Computed values

B2 cobalt monoaluminide [No. 221] was studied in r2SCAN meta-GGA, where its near-Fermi-level density of states (DOS, window half-width ≈ 0.4 eV) equals 0.438 states/eV per atom. A neutral missing zinc atom in orthorhombic Y2ZnAl [No. 38] (cell size N_atoms = 24) was studied in BEEF-vdW, where its near-Fermi-level density of states (DOS, window half-width ≈ 0.4 eV) equals 1.101 states/eV per atom. Within PBEsol+SOC, the (001) surface plane of cubic MgV4S8 [No. 216] (thickness t = 4.9 Å) is found to have a specific surface energy of 0.4 J/m². Within vdW-DF3-opt2, P substituting for B in BaIrRhB2 [I-4m2] (1 in 10) is found to have a substitutional energy of -1.1 eV. Within AM05, manganese substituting for copper in rhombohedral CuGaTi2O6 [No. 146] (1/4 substitution) is found to have a total magnetic moment per cell of 4 Bohr magnetons and a largest atomic spin magnetic moment of 4.261 Bohr magnetons. Within GGA-PBEsol, monoclinic Sr2Pd2Zn3 [No. 12] is found to have a near-Fermi-level density of states (DOS, window half-width ≈ 0.4 eV) of 0.437 states/eV per atom. Within HSEsol, a neutral lead antisite on the calcium site in a sheet of Ca2PbBr6 (cell size N_atoms = 27) is found to have a valence band maximum below the vacuum level of 7.7 eV. A neutral missing oxygen atom (site 1 of 3) in rhombohedral LiBa5Nb4O15 [No. 166] (cell size N_atoms = 25) was studied in GGA-PBEsol, where its near-Fermi-level density of states (DOS, window half-width ≈ 0.4 eV) equals 0.293 states/eV per atom. Aluminum substituting for vanadium (site 1 of 3) in triclinic TiV3O8 [No. 1] (1/9 substitution) was studied in r2SCAN meta-GGA, where its substitutional energy equals -1.2 eV. A neutral Hf vacancy in Mg3HfPd4 [P4/mmm] (32-atom cell, from the pure elements) was studied in BEEF-vdW, where its formation energy E_f equals 1.8 eV. A neutral antimony antisite on the arsenic site (site 2 of 3) in rhombohedral Al6As5Sb [No. 146] (48-atom supercell, referenced to the pure elements) was studied in r2SCAN+D3(BJ) (remark: doubtful: it includes the strain energy of another functional's geometry), where its formation energy E_f equals 0.8 eV. Within HSEsol+SOC, a slab cut parallel to the (100) plane of HfGeTe (roughly 10 Å in thickness, outermost Ge sites occupied by Pb) is found to have a WF of 4.3 eV. The (10-10) surface plane of hexagonal Sc2S [No. 194] (thickness t = 14.8 Å) was studied in HSE06 hybrid DFT, where its near-Fermi-level density of states (DOS, window half-width ≈ 0.2 eV) equals 0.711 states/eV per atom. Within GGA-PBEsol, a neutral missing cobalt atom (site 1 of 2) in monoclinic MoRu7Co2 [No. 8] (cell size N_atoms = 30) is found to have a near-Fermi-level density of states (DOS, window half-width ≈ 0.4 eV) of 1.054 states/eV per atom. Within HSE06 hybrid DFT, I substituting for Se (site 1 of 2) in Pd5Se4 [P21/c] (1 in 16) is found to have a near-Fermi-level density of states (DOS, window half-width ≈ 0.4 eV) of 0.349 states/eV per atom. Nickel substituting for rhodium in tetragonal RhCo3Al4 [No. 123] (1/4 substitution) was studied in GGA-PBEsol, where its substitutional energy equals 0.9 eV.